Simulation summary

formula  space group  theory  result
Ce2ReN3  Immm  r2SCAN  Fermi-level density of states g(E_F) in the presence of SOC 0.59 per eV per atom
Ta4C3  R3m  r2SCAN  Fermi-level density of states g(E_F) in the presence of SOC 0.18 per eV per atom; cohesive energy with SOC 8.22 eV atom⁻¹
Li8Pb3  R-3m  r2SCAN  Fermi-level density of states g(E_F) in the presence of SOC 0.20 per eV per atom
SrPd2Bi  R-3m  r2SCAN+rVV10  Fermi-level density of states g(E_F) in the presence of SOC 0.60 per eV per atom
Ag2 Ni2 O6 Sb1  C2/m, no. 12  r2SCAN+U  Fermi-level density of states g(E_F) in the presence of SOC 0.31 per eV per atom
Ag1 Au4 Zn10  R-3m, no. 166  r2SCAN  Fermi-level density of states g(E_F) in the presence of SOC 0.30 per eV per atom
Ir1 Mg3 Pt2 Y3  P-62m, no. 189  r2SCAN  Fermi-level density of states g(E_F) in the presence of SOC 0.59 per eV per atom; cohesive energy with SOC 4.67 eV atom⁻¹
In2 Pt1 Y1  Cmcm, no. 63  r2SCAN  Fermi-level density of states g(E_F) in the presence of SOC 0.38 per eV per atom